First-principles data

HSE06+D3(BJ) run on ordered Sn0.125Ge0.875AsSe (space group P2, no. 3) (remark: doubtful: it includes the strain energy of another functional's geometry) finished: mixing enthalpy with respect to Pnna GeAsSe and Pnna SnAsSe = 3.704 meV atom⁻¹
DFT-LDA run on ordered Sn0.5Ge0.5AsSe (space group Pnna, no. 52) finished: mixing enthalpy with respect to Pnna GeAsSe and Pnna SnAsSe = 7.404 meV atom⁻¹